Within HSE, Ga-site Si next to the In vacancy in IGZO [P2/m] (cation-ordered structure, In site coordinated by 6 O, average distance 2.19 Å, total magnetic moment 1 μB for q = -1 and 0 μB for q = -2) is found to have a total mass-weighted distortion ΔQ (-1/-2) of 3.07 amu^½ Å and a largest single-atom relaxation between charge states -1 and -2 of 0.19 Å.
a near-interface interstitial O atom in the Al2O3-on-GaN(0001) stack (3.8 Å from interface 1 into the amorphous Al2O3, Ga-polar (0001) GaN/Al2O3, 2 Al + 1 O neighbours in charge state 0, 3 Al in charge state -2) was studied in HSE (remark: one site in one model; this method missed its lab check; includes rebonding), where its mass-weighted distortion ΔQ (0/-2) equals 8.5 amu^½ Å.
Ca on Hf's site next to interstitial H in monoclinic HfO2 [P21/c] (net spin 1 μB at charge +2 and 0 μB at charge +1) was studied in DD-r²SCAN (remark: the same atoms are lower as another defect), where its total mass-weighted distortion ΔQ (+2/+1) equals 3.46 amu^½ Å and its largest single-atom relaxation between charge states +2 and +1 equals 0.15 Å.
Antisite N on the B sublattice in c-boron nitride (total magnetic moment 0 μB for q = 0 and 1 μB for q = -1) was studied in HISS, where its total mass-weighted distortion ΔQ (0/-1) equals 1.87 amu^½ Å and its largest single-atom relaxation between charge states 0 and -1 equals 0.32 Å.
interstitial H near the HfO2–InP(001) interface (In-terminated InP) (0.5 Å into the amorphous HfO2 from interface 2, the lower cation-terminated (001) face of InP against HfO2, bonded to 1 H at charge +1, bonded to 1 Hf + 1 In at charge -1) was studied in HSE (remark: one site in one model; one charge is only metastable; the defect moves or rebonds away from this site; a charge may be bound only by the small cell; this method missed its lab check; includes rebonding), where its mass-weighted distortion ΔQ (0/-1) equals 14.4 amu^½ Å.
Within DD-r²SCAN, In-site Ti next to the In vacancy in bixbyite indium(III) oxide [Ia-3] (6-fold O-coordinated In site (mean distance 2.18 Å) and 6-fold O-coordinated In site (mean distance 2.19 Å), total magnetic moment 2 μB for q = +2 and 1 μB for q = +1) (remark: the same atoms are lower as another defect) is found to have a total mass-weighted distortion ΔQ (+2/+1) of 2.99 amu^½ Å and a largest single-atom relaxation between charge states +2 and +1 of 0.17 Å.
Within HISS, a substitutional Sn atom next to an interstitial N atom in silicon (total magnetic moment 0 μB for q = +1 and 1 μB for q = 0) is found to have a total mass-weighted distortion ΔQ (+1/0) of 1.58 amu^½ Å and a largest single-atom relaxation between charge states +1 and 0 of 0.08 Å.
Within HSE, extra O atom at an interstitial site near the amorphous HfO2/amorphous In2O3 interface (inside the amorphous HfO2 film, 0.3 Å off interface 2, +2 state bonded to 1 hafnium and 2 oxygen, -2 state bonded to 3 hafnium) (remark: one site in one model; one charge is only metastable; not converged with the cell's size; its depth differs with its charge; this method missed its lab check; includes rebonding) is found to have a mass-weighted distortion ΔQ (0/-1) of 23.8 amu^½ Å.